Task: estimate the ωB97M-V/SMD//B3LYP-D4 result for the third intermediate in the aqueous cleavage of the Si-N bond of SiCl(OH)2-NHSiH3 (a cluster model of nitride with leftover Cl) by HO2⁻ (keeping its O-O bond) (3 further explicit waters, etchant at 1 mol/L, associative path; at this point: adduct).
Answer: Si-N Wiberg bond order (bond to the leaving group) 0.43, IAO charge on the central Si atom 1.72 e and leaving N atom charge (IAO) -0.93 e